DFT results

W(110) (clean surface), reaction Mo(NtBu)2(NMe2)2 → Mo(NtBu)2(NMe2)* + NMe2* (Mo(NtBu)2(NMe2)2 = bis(tert-butylimido)bis(dimethylamido)molybdenum) at a full inhibitor layer of 3-hexyne (bound by hexyne → C6H9* + ½ H2; 3.4 per nm²), lateral cell area 1.48 nm², under 10 Pa of gas by transition-state theory on optB88-vdW//r2SCAN+rVV10 (remark: not checked against measurements; a higher saddle may lie on the way; its electronic state is in doubt; with estimated vibrations) -> Arrhenius E_a of the reaction from the adsorbed state at 250 °C 4.05 eV, log10 of the rate constant from the adsorbed state in s⁻¹ at 250 °C -29.8, log10 of the forward rate per site in s⁻¹ at 250 °C, ignoring the reverse reaction -36.1
amorphous SiO2 with 4.1 OH per nm², reaction [C4H9O3P]H* + MoF6 → [C4H9O3P]MoF5* + HF at a full inhibitor layer of butylphosphonic acid (bound by BuPO3H2 + OH* → PC4H10O3* + H2O; 3.4 per nm²), 1.45 nm² cell, gas at 10 Pa by transition-state theory on rev-vdW-DF2//r2SCAN+rVV10 (remark: not checked against measurements; from a constrained structure, not a true saddle; one patch of a glass that a learned potential made; the products lie above the transition state; the slab has a lower form; the top may be a constrained point on the way into the layer; with estimated vibrations) -> Arrhenius E_a of the reaction from the adsorbed state at 400 °C 0.80 eV, log10 of the rate constant from the adsorbed state in s⁻¹ at 400 °C 7.2, log10 of the probability of reaction per gas-surface collision at 400 °C -6.5
a-Al2O3 with a surface OH coverage of 7.2 per nm², reaction [C6H5N]H* + Mo(NMe2)4 → [C6H5N]Mo(NMe2)3* + HNMe2 (Mo(NMe2)4 = tetrakis(dimethylamido)molybdenum) at a full inhibitor layer of aniline (bound by aniline + OH* → C6H6N* + H2O; 4.5 per nm²), less one molecule per cell,, lateral cell area 1.11 nm², under 10 Pa of gas by transition-state theory on HSE06-D3(BJ)//r2SCAN+rVV10 (remark: not checked against measurements; an unconfirmed saddle; its electronic state is in doubt; one patch of a glass that a learned potential made; the slab has a lower form; with estimated vibrations) -> Arrhenius E_a of the reaction from the adsorbed state at 250 °C 2.60 eV, log10 of the rate constant from the adsorbed state in s⁻¹ at 250 °C -15.6, log10 of the reverse rate constant in s⁻¹ at 250 °C 11.1, log10 of the probability of reaction per gas-surface collision at 250 °C -27.8
Ru(0001) (clean surface), reaction Ru(EtCp)2 → C14H17Ru* + H* (by C-H scission; Ru(EtCp)2 = bis(ethylcyclopentadienyl)ruthenium) at a full inhibitor layer of ethanol (bound by EtOH → C2H5O* + ½ H2; 5.7 per nm²), lateral cell area 1.57 nm², under 10 Pa of gas by transition-state theory on r2SCAN+rVV10 (remark: not checked against measurements; the inhibitors move aside, over an unknown barrier; with estimated vibrations) -> Arrhenius E_a of the reaction from the adsorbed state at 250 °C 1.22 eV, log10 of the forward prefactor in s⁻¹ at 250 °C, with the adsorbed state as the initial state 12.8, log10 of the rate constant from the adsorbed state in s⁻¹ at 250 °C 1.1, log10 of the reverse rate constant in s⁻¹ at 250 °C 3.9, log10 of the probability of reaction per gas-surface collision at 250 °C -11.9
a-HfO2 with a surface OH coverage of 6.7 per nm², reaction O-H* + AlMe3 → O-AlMe2* + CH4 (AlMe3 = trimethylaluminium), lateral cell area 1.19 nm², under 10 Pa of gas by transition-state theory on r2SCAN+rVV10 (remark: this method missed its lab check on sticking probabilities; one patch of a glass that a learned potential made) -> Arrhenius E_a of the reaction from the adsorbed state at 250 °C 0.23 eV, log10 of the forward prefactor in s⁻¹ at 250 °C, with the adsorbed state as the initial state 13.1, log10 of the rate constant from the adsorbed state in s⁻¹ at 250 °C 10.9, log10 of the reverse rate constant in s⁻¹ at 250 °C -7.4, log10 of the probability of reaction per gas-surface collision at 250 °C 0.0
bare TiN(100) surface, reaction MoCl5 → MoCl4* + Cl* at a full inhibitor layer of bis(dimethylamino)dimethylsilane (bound by SiMe2(NMe2)2 → SiC4H12N* + C2H6N*; 1.1 per nm²), less one molecule per cell,, lateral cell area 1.78 nm², under 10 Pa of gas by transition-state theory on r2SCAN+rVV10 (remark: not checked against measurements; with estimated vibrations) -> Arrhenius E_a of the reaction from the adsorbed state at 400 °C 0.93 eV, log10 of the forward prefactor in s⁻¹ at 400 °C, with the adsorbed state as the initial state 13.2, log10 of the rate constant from the adsorbed state in s⁻¹ at 400 °C 6.3, log10 of the reverse rate constant in s⁻¹ at 400 °C 4.6, log10 of the forward rate per site in s⁻¹ at 400 °C, ignoring the reverse reaction 4.1
β-Si3N4(0001) with mixed OH/NH termination (6.0 and 6.0 groups per nm², respectively), reaction O-H* + Ru(EtCp)2 → O-Ru(EtCp)* + EtCpH (Ru(EtCp)2 = bis(ethylcyclopentadienyl)ruthenium) at a full inhibitor layer of bis(dimethylamino)dimethylsilane (bound by SiMe2(NMe2)2 + H* → SiC4H12N* + C2H7N; 2.0 per nm²), less one molecule per cell,, lateral cell area 1.50 nm², under 10 Pa of gas by transition-state theory on HSE06-D3(BJ)//r2SCAN+rVV10 (remark: not checked against measurements; from a constrained structure, not a true saddle; the slab has a lower form; with estimated vibrations) -> Arrhenius E_a of the reaction from the adsorbed state at 250 °C 1.48 eV, log10 of the rate constant from the adsorbed state in s⁻¹ at 250 °C -1.1, log10 of the probability of reaction per gas-surface collision at 250 °C -16.2
Cu(111) (clean surface), reaction [C2H3O2]* + HfCp2Cl2 → Cl* + [C2H3O2]Hf(C5H5)2Cl* (HfCp2Cl2 = dichlorobis(cyclopentadienyl)hafnium) at a full inhibitor layer of acetic acid (bound by AcOH → C2H3O2* + ½ H2; 6.7 per nm²), lateral cell area 1.48 nm², under 10 Pa of gas by transition-state theory on r2SCAN+rVV10 (remark: not checked against measurements; a higher saddle may lie on the way; a surface atom is drawn up, over an unknown barrier; an unconfirmed saddle; with estimated vibrations) -> Arrhenius E_a of the reaction from the adsorbed state at 250 °C 1.30 eV, log10 of the forward prefactor in s⁻¹ at 250 °C, with the adsorbed state as the initial state 12.6, log10 of the rate constant from the adsorbed state in s⁻¹ at 250 °C 0.1, log10 of the reverse rate constant in s⁻¹ at 250 °C 10.7, log10 of the forward rate per site in s⁻¹ at 250 °C, ignoring the reverse reaction -10.5